Simulation summary

* LaTiO2N [P1, #1]: r²SCAN electron effective mass m* 1.00 mₑ
* Rb2YBiSe4 [P2/m, #10]: r²SCAN+rVV10 electron effective mass m* 0.37 mₑ